First-principles data

sodium tin trifluoride (NaSnF3) [P6_3mc] / DFT-r2SCAN / magnetic moment per atom: 0.00 μ_B/atom
Li7TaO4F4 [I4/mmm] / DFT-r2SCAN / magnetic moment per atom: 0.00 μ_B/atom